First-principles data

compound  case  functional  remark  Arrhenius activation energy of the reaction from the adsorbed state (250 °C) [eV]  log10 of the rate constant of the reaction from the adsorbed state in s⁻¹ (250 °C)  log10 of the reverse rate constant in s⁻¹ (250 °C)  log10 of the reaction probability per collision (250 °C)
non-crystalline SiO$_{2}$ with 4.1 surface OH groups per square nanometer  reaction [CH3O3S]* + Hf(NMe2)4 → NMe2* + [CH3O3S]Hf(NMe2)3 (Hf(NMe2)4 = tetrakis(dimethylamido)hafnium) at a full inhibitor layer of methanesulfonic acid (bound by MeSO3H + OH* → CH3SO3* + H2O; 3.4 per nm²), at a gas pressure of 10 Pa, in a 1.45 nm² simulation cell  transition-state theory on ωB97M-V//r2SCAN+rVV10  not checked against measurements; an unconfirmed saddle; one patch of a glass that a learned potential made; the slab has a lower form; with estimated vibrations  0.61  7.2  -0.3  -6.2
amorphous Si3N4 with 4.3 NH2 and 4.3 NH per nm²  reaction N-H* + SiMe(NMe2)3 → N-SiMe(NMe2)2* + HNMe2 (SiMe(NMe2)3 = tris(dimethylamino)(methyl)silane), 1.16 nm² cell, gas at 10 Pa  transition-state theory on rev-vdW-DF2//r2SCAN+rVV10  this method missed its lab check on sticking probabilities; its edge-sharing tetrahedra may be unusually reactive; one patch of a glass that a learned potential made; the slab has a lower form  1.49  -3.6  -6.1  -16.4